Simulation summary

Formula  Case  Theory  Remark  Core-level Ga 2p3/2 binding-energy shift (relative to the substrate's own line) [eV]
bare a-InGaZnO4 surface  Ga atom (in C2H6Ga; bonded to 2 C, and to 2 O of the surface) of reacted GaMe3 (split into C2H6Ga (on O) and CH3 (on Ga)), at a coverage of 0.86/nm²  HSE06 ΔSCF on r2SCAN+rVV10 geometries  its lab check passed, but had no case like this; one small patch, and a learned potential made the glass; other products may be lower  -0.05
clean GaN(10-10)  surface Ga atom (bonded to 3 N, and to S of the adsorbate; 0.1 Å above the adsorbate-free surface's top heavy atom) beside reacted EtSH (split into C2H5S (on Ga) and H (on N)), at a coverage of 1.01/nm²  HSE06 ΔSCF on r2SCAN+rVV10 geometries  its lab check passed, but had no case like this; other products may be lower  0.31